According to r2SCAN, a rhenium-on-titanium substitution (Re$_\text{Ti}$) in antiferrodistortive SrTiO$_{3}$ (μ$_{tot}$(q = +2) = 1 μB, μ$_{tot}$(q = +1) = 2 μB) (remark: the carrier changes its orbital on the way; depends on the cell's size; may include a distortion of the host itself; from an extrapolated curve; such barriers missed their lab check, and real ones can be far lower) has a classical thermal barrier for electron capture from the 1D configuration-coordinate model, starting charge state +2 of 0.01 eV and a classical hole trapping barrier from configuration-coordinate potential energy curves, defect charge +1 before capture of 0.42 eV.
At the r2SCAN level, an O atom (bonded to 3 In and 1 Ga; 2.96 Å from the defect) at an O vacancy (charge 0; the missing O was bonded to 2 In and 1 Ga; nearest metals In at 1.5 Å, In at 2.0 Å, Ga at 2.1 Å, Ga at 3.2 Å and Zn at 3.4 Å) in amorphous In-Ga-Zn oxide (In:Ga:Zn = 2:1:2) (remark: not checked against measurements; a learned potential made the glass; with the core hole its sign may differ) shows an initial-state oxygen 1s core-electron binding energy minus its mean value in the film without defects of -0.09 eV and an initial-state O 1s core-level shift (CLS) from the same atom's binding energy in the pristine structure of -0.14 eV.
According to r2SCAN+rVV10, one Au adatom on free-standing monolayer 1H-MoS$_{2}$ with two S vacancies, one per face at the closest possible separation, under 6% biaxial tensile strain (at its landing site) (remark: this method missed its lab check) has a normal distance to the central plane of the 2D layer of 1.72 Å.
At the r2SCAN with HSE06 band edges level, a lithium-on-indium substitution (Li$_\text{In}$) in InAl$_{3}$As$_{4}$ [P$\bar{4}$3m, no. 215] (alloy with an ordered atomic arrangement) (remark: not converged with the cell's size) shows an E(-/2-) - E$_{VBM}$ of 0.61 eV and an E$_{CBM}$ - E(-/2-) of 1.54 eV.
According to r2SCAN, an O atom (bonded to 2 In and 1 Ga; 3.53 Å from the defect) at interstitial H (charge -1; as H on metal; nearest metals Ga at 1.7 Å, In at 1.9 Å, Ga at 3.0 Å, In at 3.2 Å and In at 3.4 Å) in amorphous In-Ga oxide (In:Ga = 2:1) (remark: not checked against measurements; a learned potential made the glass; the structure isn't a minimum in HSE06; usually not the lowest form at this charge; without the cell's charged background, about 0.2 eV higher per unit of positive charge; with the core hole its sign may differ) has an initial-state oxygen 1s core-electron binding energy minus its mean value in the film without defects of -0.31 eV and an initial-state O 1s core-level shift (CLS) from the same atom's binding energy in the pristine structure of -0.20 eV.
According to transition-state theory on r2SCAN+rVV10, the etch step SF6(g) → 2 F (each on 1 Ti) + SF4 (on 1 Ti), where the SF4 is held only through its F, with no bond from its S to the surface (SF6 breaking its S-F bond) on clean TiC(100) slab (1.21 nm² surface cell) (remark: not checked against measurements; a lower path may exist) has a log10(rate/s⁻¹) per free site, from the gas at 1 Torr and 25 °C of 3.2, a log10(rate/s⁻¹) per free site, from the gas at 1 Torr and 250 °C of 3.4, a log10(rate/s⁻¹) per free site, from the gas at 1 Torr and 600 °C of 3.8, a log10 of the kinetic constant in s⁻¹ for the adsorbed molecule passing over the barrier at 25 °C of 9.1, a log10 of the kinetic constant in s⁻¹ for the adsorbed molecule passing over the barrier at 250 °C of 11.1 and a log10 of the kinetic constant in s⁻¹ for the adsorbed molecule passing over the barrier at 600 °C of 12.2.
At the PBEsol level, Pca2₁ Hf$_{0.5}$Zr$_{0.5}$O$_{2}$ with 3.12% Zn on cation sites, compensated by vacancies on 1.56% of O sites (film orientation (001), biaxial strain -2%, one Zr$_{16}$Hf$_{15}$ZnO$_{63}$ SQS, switching path: uniform, polar ↔ spacer layer swap) (remark: the same calculation in r2SCAN+rVV10 missed its lab check; real films switch at far lower fields) shows an intrinsic coercive field from max. dE/dP along the path, forward switching of 11.9 MV/cm and a backward intrinsic coercive field (maximum-slope estimate from the switching path) of 10.0 MV/cm.
At the HSE06 on r2SCAN geometries level, MgZnO$_{2}$ (Pmc2₁) with 12.5% Al substitution for Mg (2.6×10²¹ cm⁻³) (ordered-alloy model without spin-orbit coupling, periodic arrangement of neutral dopant atoms, undoped bulk r2SCAN cell dimensions) (remark: this method missed its lab check) shows a theoretical E$_{g}$(doped) − E$_{g}$(undoped), taken between host-like band edges of -0.317 eV.
At the ωB97M-V/SMD//B3LYP-D4 level, OH⁻ attack on an AlCl2(H2O)-AsH2 cluster representing AlAs with Al–As bond rupture in aqueous medium (3 further explicit waters, etchant at 1 mol/L, hydrolysis) (remark: this method missed its lab check; the metal has fewer neighbors than in many solids, so may react far more easily than its film; the metal may hold too few waters; ωB97M-V's barriers on metals are below measured ones) shows a ΔG‡ at 25 °C (maximum rise in G from the reactants or any prior minimum) of 36.1 kJ mol⁻¹ and a base-10 logarithm of the per-bond Eyring rate in s⁻¹ at 25 °C and an etchant concentration of 1 mol L⁻¹ of 6.5.
At the binary-encounter-Bethe (BEB) theory on G0W0 levels//ωB97X-D3(BJ) level, gaseous WCl2(NH2) (name: amidodichlorotungsten) (remark: not checked against measurements) shows a maximum total electron ionization cross section σ$_{max}$ of 15.7 Å² and an electron impact energy at maximum σ$_{ion}$ of 68 eV.
At the binary-encounter-Bethe (BEB) theory on G0W0 levels//ωB97X-D3(BJ) level, gaseous IrH2Cl2 (name: dichlorodihydridoiridium) (remark: not checked against measurements) shows a total EI cross section (70 eV) of 14.1 Å², a total EI cross section (100 eV) of 13.6 Å², a total EI cross section (200 eV) of 10.6 Å², a total EI cross section (500 eV) of 6.18 Å² and a total EI cross section (1000 eV) of 3.73 Å².
According to rev-vdW-DF2, an ordered monolayer of the amine C12H27N (R-NH2 → RNH2*, R = dodecyl) on bare (111)-oriented gold surface (coverage 3.92 molecules nm⁻², 2 per surface cell) (remark: without the herringbone reconstruction) has a no. of gauche bonds in tails of 0 per cell, an avg. no. of bonds to substrate of 1 per molecule and an average N–Au bond length (molecule–surface) of 2.46 Å.
At the r2SCAN+rVV10 level, a free-standing (100) film of 6 cation layers cut from polar orthorhombic (Pca21) ZrO2 (polar axis c, 1×2 cell, bare, doped with 1 Ba for Zr and 1 O vacancy per 51 Å² cell, dopants in the middle layers) (remark: not checked against measurements) shows a mean Ba ECoN of 7.0, a mean Ba bond distance of 2.610 Å, an average q$_{Bader}$(Ba) of 1.53 e, a closest Ba-to-O-vacancy distance of 1.63 Å and a bond-vector change averaged over bonds far from the dopants of 0.07 Å.
At the HSE06 level, a defect pair of a fluorine-on-oxygen substitution and a gallium vacancy (F$_\text{O}$–V$_\text{Ga}$) in beta-Ga$_{2}$O$_{3}$ [C2/m, no. 12] (Ga site: 4-fold O coordination, mean distance 1.84 Å, O site: 3-fold Ga coordination, mean distance 1.91 Å, net moment 1 μB (q = -1) and 0 μB (q = -2), metastable geometry for q = -1) shows a configuration-coordinate difference ΔQ between the q = -1 and q = -2 equilibrium geometries of 2.46 amu^½ Å and a max. atomic displacement, -1/-2 of 0.14 Å.
According to RPBE, a Ga dangling bond back-bonded to three As atoms near the Al$_{2}$O$_{3}$/In$_{0.5}$Ga$_{0.5}$As(110) interface (0.8 Å into the In0.5Ga0.5As from interface 2, the lower (110) face of In0.5Ga0.5As against Al2O3, total charge 0, reaction: Ga• + HF → Ga-F + H) (remark: one path at one site in one model; not checked against measurements) has a ΔE(∞), reactants and products each at infinite separation of 0.94 eV.
At the r2SCAN on r2SCAN+rVV10 geometries level, one H2O molecule in glassy Al$_{2}$SiO$_{5}$ (at one cell's bottleneck, in a ring of 5 Al, 3 Si and 8 O atoms, centred 1.45 Å from the nearest atom of the undisturbed glass, closest contact H to O 1.65 Å) (remark: not checked against measurements; a learned potential made the glass; bonds of the glass change; for the intact gas, which may also react with the glass; one of the path's saddles is unconfirmed, so the barrier may be too low; a lower path may be missing) shows a permeation energy barrier ΔE$_{perm}$ (top of the easiest pathway through the glass, with the free gas as zero) of 1.05 eV and a bottleneck energy of the easiest diffusion path through the glass, relative to the most stable site of 2.05 eV.
At the ωB97X-D3(BJ) level, the pre-reaction complex of the gas-phase protolysis WO(CH$_{3}$O)$_{2}$Cl$_{2}$ + CH$_{3}$OH → WO(CH$_{3}$O)$_{3}$Cl + HCl (spin-zero state) shows a H-Cl bond distance (bond that forms during the reaction) of 2.45 Å and a Mayer bond order of the H–Cl bond formed in the reaction of 0.03.
According to r2SCAN+rVV10, the etch step (*O)SiF3 + H2O(g) → *OH + SiF3(OH)(g) (H2O breaking the last Si-O back bond; once the site has reacted with 2 HF) on α-cristobalite SiO2(101) with 4.9 NH2 per nm² (1.63 nm² cell) (remark: the surface is metastable, as it has a lower form) has a theoretical gap between the highest occupied and lowest unoccupied levels of the thin slab before reaction, including surface states of 5.47 eV, a theoretical thin-slab band gap including surface states at the transition state of 5.35 eV and a theoretical E$_{LUMO}$ − E$_{HOMO}$ of the reacted thin slab (surface states counted, any gas product removed) of 5.47 eV.
According to DD-RSH-CAM, a manganese-on-aluminum substitution (Mn$_\text{Al}$) in GaAlSb$_{2}$ [P$\bar{4}$m2, no. 115] (alloy with an ordered atomic arrangement) (remark: this method missed its lab check) has a highest stable charge state of 0.00 e and a minimum stable charge q$_{min}$ of -1 e.
According to PBEsol, the band of the C-O stretch of O bonded to C and W (one mode per cell) at the reacting site after the step Mo(CO)6 → Mo(CO)5* + CO* on W(110) with no preadsorbed species (cell area 1.1 nm²) (remark: such values missed their lab check in r2SCAN+rVV10; the product may have lower forms) has a ν̃_harm of 1188 cm^-1.
According to ωB97M-V/SMD//B3LYP-D4, OH⁻/N(CH$_{3}$)$_{4}$⁺ attack on the Si–N bond of Si(OSiH$_{3}$)(NH$_{2}$)$_{2}$–NHSiH$_{3}$ (SiON cluster model) in water (associative mechanism, 3 additional explicit waters, preformed etchant complex at 1 mol/L) (remark: this method missed its lab check) has a Gibbs free energy of the product complex relative to the separated reactants at 25 °C of -23.8 kJ mol⁻¹.
According to r2SCAN on HSE06 geometries, the bismuth–vacancy pair (E center) (Bi$_\text{Si}$–V$_\text{Si}$) in diamond cubic Si [Fd$\bar{3}$m, no. 227] (charge state +1, S = 1, approximately Cs symmetry) (remark: such values missed their lab check; the ground state is unsure; not corrected for spin contamination; values under 150 MHz may be the supercell's) has a spin-spin dipolar zero-field splitting parameter D of -475 MHz and an absolute value of the rhombic ZFS parameter E (spin-spin part) of 29 MHz.
At the DD-RSH-CAM level, palladium in an interstitial position (Pd$_\text{i}$) in α-CaF$_{2}$ (remark: a lower state may be missing; less sure for a partly filled d or f shell; the carriers may be the host's own; a charge may not be stable; the host's gap may be too wide; this method missed its lab check) shows an E(4+/3+) - E$_{VBM}$ of 2.14 eV, an E$_{CBM}$ - E(4+/3+) of 11.20 eV, an E(3+/2+) - E$_{VBM}$ of 3.04 eV and an E$_{CBM}$ - E(3+/2+) of 10.30 eV.
According to r2SCAN+rVV10, the band of the torsion of NH2 bonded to Si (mixed with the wag of NH2 bonded to Si; one mode per cell) at the reacting site before the step N-H* + N-Hf(NH2)3* → (N)2Hf(NH2)2* + NH3 (earlier: HfCl4 binds at N-H and loses Cl as HCl, then NH3 replaces the grafted group's Cl with NH2, releasing HCl (three times)) on β-Si3N4(0001) with 6.0 NH2 and 6.0 NH per nm² (1.5 nm² cell) (remark: such values missed their lab check in r2SCAN+rVV10) has a ν̃_harm of 722 cm^-1.